Formula; Symmetry; Case; Method; Result
strontium orthogermanate (Sr2GeO4); Fddd; -; r2SCAN; "lattice parameter along the a axis 6.587 angstrom; b-axis length 10.48 angstrom; lattice parameter c 13.07 angstrom; ρ 4.589 g/cc; average nearest-neighbor distance 1.974 angstrom; minimum distance from O to its nearest neighbors 1.771 angstrom"
Al8P3Sb5; P3m1; -; HSE06; theoretical band-gap energy 0.69 eV
ordered GaTe0.25Se0.75; Cm; +1.6% uniaxial strain along [010]; PBEsol0; theoretical Eg (direct) 1.963 eV
AuPd2Pt; P4/mmm; -; LDA; "elastic tensor component C13 213.3 GPa; elastic tensor component C33 275.1 GPa; elastic tensor component C44 84.77 GPa; Poisson's ratio (Hill) 0.386; polycrystalline longitudinal elastic wave velocity vl 4.317 km/s; vt (polycrystal) 1.858 km/s"
Sc6C; P-31m; -; HSE12s; V/N 22.6 Å³/atom
ordered Mg0.5Cd0.5TlF3; P4/mmm; at 12 GPa; HSE06; "lattice parameter along the a axis 4.133 angstrom; lattice parameter c 8.152 angstrom; ρ 7.863 g/cc; average nearest-neighbor distance 2.164 angstrom; minimum distance from F to its nearest neighbors 1.867 angstrom; first-shell F bond distance (max.) 2.067 angstrom"
CoPdNi2Si4; Pm; +3% biaxial strain in the (001) plane; MS-B86bl; V/N 12.9 Å³/atom
IrIn6O12; R-3; -; MACE-MPA-0+D3(BJ) (machine-learned potential); ΔHf -1.58 eV atom⁻¹